RPBE on r2SCAN+rVV10 geometries gives a shorted capacitor of polar (Pca21) Hf0.5Zr0.5O2 (001) between W(110) electrodes (8 cation planes thick, ordered alloy, bcc W strained to fit the film, abrupt single-domain model, polarization counted from cubic fluorite, with 1/2 F added for each outermost cation at its top interface) (remark: not checked against measurements; such voltages were far off in lab checks, mostly with the wrong sign) a built-in potential at zero displacement field (top minus bottom electron barrier) of -0.09 V.